Crystal & Symmetry & Method & Calculated band-gap energy [eV] \\
\hline
CdHg2ZnTe4 & Amm2 & HSE06 & 0.72 \\
CuMoTi$_{2}$ & Fm-3m & PBEsol & 0.00 \\